DFT results

We ran PET-OMat-S (machine-learned potential) on Re4 Sc1 Ti1 [F-43m, No. 216] and found that its Hill-averaged shear modulus G_H is 43.98 GPa, its isotropic Young's modulus in the Voigt–Reuss–Hill (VRH) scheme is 124.2 GPa, its C11 is 263.0 GPa, its C12 is 218.9 GPa, its C44 is 69.57 GPa and its Poisson's ratio (Hill) is 0.411.
When Cd1 Cl8 Hg1 Pd1 Rb2 [Cm, No. 8] is calculated with WC, the average volume per atom is 26.5 Å³/atom.
When LuYTa2O8 [P2] is calculated with DD-RSH-CAM+SOC, the calculated energy gap is 7.05 eV.
We ran HSE06 on Al1 B2 Ga1 Sb4 [Amm2, No. 38] and found that its calculated energy gap is 0.53 eV.
When KAgTiF6 [P312] is calculated with rSCAN (remark: doubtful), the electron effective mass is 7.06 mₑ.
When Co1 Ge1 Ta4 [I422, No. 97] is calculated with PBEsol+DMFT, the max. long-lived d moment (PM state) is 0.185 μB, the max. d-shell μ_inst is 1.478 μB and the m*/m_band is 1.085.
We ran HSE06 on Al1 Ga1 Se1 Te3 Zn1 [P1, No. 1] (on the lattice of ZnInAlSeTe3) and found that its calculated minimum direct band gap is 2.181 eV.
We ran GW (G0W0@HSE06) on NaGeSb [P63mc] (-1% biaxial strain in the (0001) plane) and found that its calculated energy gap is 0.81 eV.
We ran GFN1-xTB (tight binding) on Al2 As2 Ga1 P1 [P3m1, No. 156] (+1.2% biaxial strain in the (0001) plane) and found that its strain energy per atom is 2.531 meV atom⁻¹ and its average in-plane stress (tensile positive) is 1.512 GPa.
When As1 Cd2 I1 [I-42d, No. 122] (at 3 GPa) is calculated with HSE06, the (V − V_0)/V_0 is -7.835 %.
When CsKZrF6 [P312] (-1.5% biaxial strain in the (10-10) plane) is calculated with HSEsol, the calculated minimum direct band gap is 8.918 eV.
We ran r2SCAN on Al8 Co3 Ni1 [Pm-3m, No. 221] and found that its density of states N(E) averaged over approximately E_F ± 0.4 eV is 0.558 states/eV per atom, its maximum zone-centre vibrational frequency of the computational cell is 341.0 cm⁻¹ and its alloy formation enthalpy from the Fm-3m parent compounds CoAl₂ and NiAl₂ is -0.006 meV atom⁻¹.